WMoS2Te2 (R3m, No. 160), substitutional Br on the S site (next to 3 Mo), 1 out of 8 by mBEEF (remark: doubtful: it includes the strain energy of another functional's geometry) -> substitution energy E_sub 1.2 eV